Calculations on the reaction [C4H9O3P]H* + Hf(NMe2)4 → [C4H9O3P]Hf(NMe2)3* + HNMe2 (Hf(NMe2)4 = tetrakis(dimethylamido)hafnium) at a full inhibitor layer of butylphosphonic acid (bound by BuPO3H2 + OH* → PC4H10O3* + H2O; 0.7 per nm²) on methyl-functionalized amorphous SiO2 (model of SiOCH) with 2.8 Si-CH3/nm² and 1.4 OH/nm² (surface cell area 1.45 nm², p = 10 Pa) with transition-state theory on optB88-vdW//r²SCAN+rVV10 (remark: not checked against measurements; from a constrained structure, not a true saddle; one patch of a glass that a learned potential made; the slab may have a lower form; with estimated vibrations) yield a log10 of the site-normalized net reaction rate in s⁻¹ at 150 °C, with competing channels neglected of 4.1, a log10 of the site-normalized net reaction rate in s⁻¹ at 250 °C, with competing channels neglected of 4.1 and a log10 of the site-normalized net reaction rate in s⁻¹ at 350 °C, with competing channels neglected of 3.9. With transition-state theory on rev-vdW-DF2//r²SCAN+rVV10, we obtain for the reaction Ru(tmm)(CO)3 → Ru(tmm)(CO)2* + CO* (Ru(tmm)(CO)3 = tricarbonyl(trimethylenemethane)ruthenium) on bare (110) face of tungsten (surface cell area 1.13 nm², p = 10 Pa) (remark: this method missed its lab check on sticking probabilities; the adsorbed molecule has a nearly broken bond; the product can fall back, so it assumes a further step that takes 1 s; with estimated vibrations) a log10 of the site-normalized net reaction rate in s⁻¹ at 150 °C, with competing channels neglected of 2.4, a log10 of the site-normalized net reaction rate in s⁻¹ at 250 °C, with competing channels neglected of 2.0, a log10 of the site-normalized net reaction rate in s⁻¹ at 350 °C, with competing channels neglected of 1.6 and a log10 of the site-normalized net reaction rate in s⁻¹ at 450 °C, with competing channels neglected of 1.4.